Computed values

Formula, Symmetry, Method, Result
NaCaMnO₄, Pnma, "r²SCAN+U, quasi-harmonic to first order", mean linear thermal expansion at 300 K by r2SCAN+U 12.7 10⁻⁶/K; mean linear thermal expansion from 300 to 1000 K by r2SCAN+U 14.3 10⁻⁶/K; mean Grüneisen parameter at 300 K by r2SCAN+U 1.12; thermal pressure coefficient at 300 K by r2SCAN+U 2.53 MPa/K
MnSc₂O₄, Fd-3m, "r²SCAN+U, quasi-harmonic to first order", mean linear thermal expansion at 300 K by r2SCAN+U 6.4 10⁻⁶/K; mean linear thermal expansion from 300 to 1000 K by r2SCAN+U 7.8 10⁻⁶/K; mean Grüneisen parameter at 300 K by r2SCAN+U 1.13; thermal pressure coefficient at 300 K by r2SCAN+U 2.94 MPa/K
Li₄Cr₅Ti₃O₁₆, Cm, "r²SCAN+U, quasi-harmonic to first order", mean linear thermal expansion at 300 K by r2SCAN+U 9.1 10⁻⁶/K; mean linear thermal expansion from 300 to 1000 K by r2SCAN+U 11.1 10⁻⁶/K; mean Grüneisen parameter at 300 K by r2SCAN+U 1.403; thermal pressure coefficient at 300 K by r2SCAN+U 4.26 MPa/K
sodium ozonide (NaO₃), Imm2, "r²SCAN+U, quasi-harmonic to first order", mean linear thermal expansion at 300 K by r2SCAN+U 42.0 10⁻⁶/K; mean Grüneisen parameter at 300 K by r2SCAN+U 1.26; thermal pressure coefficient at 300 K by r2SCAN+U 3.08 MPa/K; thermal expansion along a at 300 K by r2SCAN+U 66.2 10⁻⁶/K; thermal expansion along b at 300 K by r2SCAN+U -0.3 10⁻⁶/K; thermal expansion along c at 300 K by r2SCAN+U 60.2 10⁻⁶/K
Cu₃MgV₄O₁₄, P1, "r²SCAN+U, quasi-harmonic to first order", mean linear thermal expansion at 300 K by r2SCAN+U -1.2 10⁻⁶/K; mean linear thermal expansion from 300 to 1000 K by r2SCAN+U 0.0 10⁻⁶/K; mean Grüneisen parameter at 300 K by r2SCAN+U -0.10; thermal pressure coefficient at 300 K by r2SCAN+U -0.24 MPa/K
CdNiF6, R-3, "r²SCAN+U, quasi-harmonic to first order", mean linear thermal expansion at 300 K by r2SCAN+U 16.5 10⁻⁶/K; mean Grüneisen parameter at 300 K by r2SCAN+U 0.61; thermal pressure coefficient at 300 K by r2SCAN+U 1.66 MPa/K; thermal expansion along a at 300 K by r2SCAN+U 23.8 10⁻⁶/K; thermal expansion along b at 300 K by r2SCAN+U 23.8 10⁻⁶/K; thermal expansion along c at 300 K by r2SCAN+U 2.0 10⁻⁶/K
Mg3NiO4, Pm-3m, "r²SCAN+U, quasi-harmonic to first order", mean linear thermal expansion at 300 K by r2SCAN+U 10.4 10⁻⁶/K; mean linear thermal expansion from 300 to 1000 K by r2SCAN+U 12.5 10⁻⁶/K; mean Grüneisen parameter at 300 K by r2SCAN+U 1.58; thermal pressure coefficient at 300 K by r2SCAN+U 5.33 MPa/K
delafossite cuprous ferrite, R-3m, "r²SCAN+U, quasi-harmonic to first order", mean linear thermal expansion at 300 K by r2SCAN+U 5.9 10⁻⁶/K; mean linear thermal expansion from 300 to 1000 K by r2SCAN+U 7.3 10⁻⁶/K; mean Grüneisen parameter at 300 K by r2SCAN+U 0.90; thermal pressure coefficient at 300 K by r2SCAN+U 2.56 MPa/K
NiAsO₃, P1, "r²SCAN+U, quasi-harmonic to first order", mean linear thermal expansion at 300 K by r2SCAN+U 7.9 10⁻⁶/K; mean linear thermal expansion from 300 to 1000 K by r2SCAN+U 9.3 10⁻⁶/K; mean Grüneisen parameter at 300 K by r2SCAN+U 0.80; thermal pressure coefficient at 300 K by r2SCAN+U 2.05 MPa/K
MgMn₂(PO₄)₂, P-1, "r²SCAN+U, quasi-harmonic to first order", mean linear thermal expansion at 300 K by r2SCAN+U 6.4 10⁻⁶/K; mean linear thermal expansion from 300 to 1000 K by r2SCAN+U 7.8 10⁻⁶/K; mean Grüneisen parameter at 300 K by r2SCAN+U 0.63; thermal pressure coefficient at 300 K by r2SCAN+U 1.45 MPa/K
Mg₇NiO₈, P4/mmm, "r²SCAN+U, quasi-harmonic to first order", mean linear thermal expansion at 300 K by r2SCAN+U 10.5 10⁻⁶/K; mean linear thermal expansion from 300 to 1000 K by r2SCAN+U 12.7 10⁻⁶/K; mean Grüneisen parameter at 300 K by r2SCAN+U 1.567; thermal pressure coefficient at 300 K by r2SCAN+U 5.20 MPa/K
tetragonal spinel manganese orthotitanate, -, "r²SCAN+U, quasi-harmonic to first order", mean linear thermal expansion at 300 K by r2SCAN+U 7.1 10⁻⁶/K; mean linear thermal expansion from 300 to 1000 K by r2SCAN+U 8.5 10⁻⁶/K; mean Grüneisen parameter at 300 K by r2SCAN+U 1.16; thermal pressure coefficient at 300 K by r2SCAN+U 3.25 MPa/K